* zinc-blende AlSb(110) grown on cubic GaSb(110): r2SCAN+rVV10 with dielectric-dependent hybrid r2SCAN band edges (remark: this method missed its lab check) conduction offset (film less substrate) 0.60 eV; vs experimental value: the interface of GaSb with AlSb: conduction band offset = 0.5 eV (AlSb's edge is the higher, superlattice)